DFT results

r2SCAN+rVV10 run on pristine Cu(111), reaction HfCp(NMe2)3 → C11H22HfN3* + H* (by C-H scission; HfCp(NMe2)3 = (cyclopentadienyl)tris(dimethylamido)hafnium) at a full inhibitor layer of 1,2,4-triazole (bound by triazole → C2H2N3* + ½ H2; 5.4 per nm²), less one molecule per cell,, 1.48 nm² supercell (remark: the inhibitors move aside, over an unknown barrier) finished: C–H distance of the forming or breaking bond in the activated complex = 1.57 Å, H–Cu distance of the forming or breaking bond in the activated complex = 1.95 Å, C–Cu distance of the forming or breaking bond in the activated complex = 2.88 Å